Computed values

When MgFeCrO4 (magnesium iron chromium oxide) (space group P4_122) is calculated with r²SCAN+U, the site-resolved magnetic moment (Fe) is 4.01 μB and the site-resolved magnetic moment (Cr) is -2.45 μB.
When Gd6H2C3O (space group C2/m) is calculated with r2SCAN, the heat of formation is -0.94 eV atom⁻¹.